{"formula": "BeHg3TeS3", "sg": "R3m", "xc": "HSE06", "calculated band gap [eV]": 1.21}